AgAlP₂S₆(001) in C2 was studied in r2SCAN+rVV10, where its ionization potential (IP) equals 6.03 eV.

The (001) surface of BaAg2GeS4 in I-42m was studied in r2SCAN+rVV10, where its ionization potential (IP) equals 5.24 eV.